GGA-PBE predicts that Al2TeO6 (P-421m) has an enthalpy of formation of -1.89 eV per atom.

GGA-PBEsol predicts that GaBi3Al4O12 (R3) has an enthalpy of formation of -2.23 eV per atom.

r²SCAN+D3(BJ) predicts that Zn2SbI (P3m1) (remark: doubtful: it includes the strain energy of another functional's geometry) has an enthalpy of formation of -0.26 eV per atom.

GGA-PBE predicts that ZrTaC2 (P4/mmm) has an enthalpy of formation of -0.81 eV per atom.